compound; case; functional; remark; result
SiO₂(101) (α-cristobalite, 4.9 single silanols/nm²); band of the O-H stretch of weakly hydrogen-bonded OH bonded to Si (one mode per cell) at the reacting site after the step Ga-O-H* + HfCl4 → Ga-O-HfCl3* + HCl (earlier: GaMe3 binds at O-H and loses Me as CH4, then H2O replaces the grafted group's Me with OH, releasing CH4 (twice)), lateral cell size 1.6 nm²; PBEsol; "not checked against measurements; another conformer than in r2SCAN+rVV10; the product may have lower forms"; surface-normal component of the infrared intensity per cell 14 km/mol
H/Si(110) (H-capped everywhere but the reacting site); band of the bend of SiH bonded to Ge and two Si (2 modes per cell) at the reacting site before the step Br* + H* → HBr(g) (at two bonded surface atoms (Ge-Br and Ge-H)), lateral cell size 1.3 nm²; r2SCAN+rVV10; not checked against measurements; surface-normal component of the infrared intensity per cell 1.7 km/mol
uncovered (0001) face of ruthenium; band of the Si-C stretch of CH3 bonded to Si (one mode per cell) at the reacting site after the step SiHMe3 → SiMe3* + H*, lateral cell size 1.0 nm²; r2SCAN+rVV10; "not checked against measurements; the product may have lower forms"; surface-normal component of the infrared intensity per cell 2.1 km/mol
a-HfO₂ (6.7 OH/nm²); band of the Hf-O stretch of OH bonded to Hf (2 modes per cell), lateral cell size 1.2 nm²; PBEsol; "not checked against measurements; one small patch, and a learned potential made the glass; rough, from few k-points"; IR band intensity per simulation cell (sum over both field directions parallel to the surface) 210 km/mol
amorphous InGaZnO4 with 6.9 OH per nm²; "band of the rock of CH3 bonded to Sn (the higher in wavenumber of 2 such; 3 modes per cell) at the reacting site before the step O-SnMe3* + H2O → O-SnMe2(OH)* + CH4 (earlier: SnMe4 binds at O-H and loses Me as CH4), 1.2 nm² cell"; r2SCAN+rVV10; "not checked against measurements; one small patch, and a learned potential made the glass"; surface-normal component of the infrared intensity per cell 26 km/mol
β-Si₃N₄(0001) functionalized with NH₂ at 6.0/nm² and NH at 6.0/nm²; "band of the wag of CH2 bonded to C and Ru (the higher in wavenumber of 2 such; one mode per cell) at the reacting site after the step Ru(dmbd)(CO)3 → Ru(dmbd)(CO)2* + CO (dmbd = 2,3-dimethylbutadiene), lateral cell size 1.5 nm²"; PBEsol; "not checked against measurements; the product may have lower forms"; surface-normal component of the infrared intensity per cell 0.0 km/mol
bare Rh(111); "band of the antisymmetric N-C stretch of CH3 bonded to N (mixed with the rock of CH3 bonded to N; the lower in wavenumber of 2 such; one mode per cell) at the reacting site before the step NMe2* + H* → HNMe2 (earlier: HNMe2 dissociates at a bond to H), 1.0 nm² cell"; r2SCAN+rVV10; not checked against measurements; surface-normal component of the infrared intensity per cell 0.0 km/mol
uncovered (111) face of iridium; "band of the bend of CH bonded to two C and Ir (mixed with the C-C stretch of CH bonded to two C and Ir; the 2nd highest in wavenumber of 5 such; 2 modes per cell) at the reacting site before the step C5H5* + H* → CpH (earlier: CpH dissociates at a bond to H), lateral cell size 1.0 nm²"; PBEsol; not checked against measurements; surface-normal component of the infrared intensity per cell 0.0 km/mol